ZnZr3N [Pm-3m] by MS1 → density of states within about 0.2 eV of the Fermi energy 0.502 states/eV per atom
Pt3SSe5 [P3m1] by r²SCAN+rVV10 → density of states within about 0.2 eV of the Fermi energy 0.087 states/eV per atom
Rh3Ti [P63/mmc] by LDA → density of states within about 0.2 eV of the Fermi energy 0.864 states/eV per atom
NiNbB [P-62m] by MS1 (remark: doubtful: the average over energy may be far from the value at the Fermi level itself, and can even change the other way) → density of states within about 0.2 eV of the Fermi energy 0.374 states/eV per atom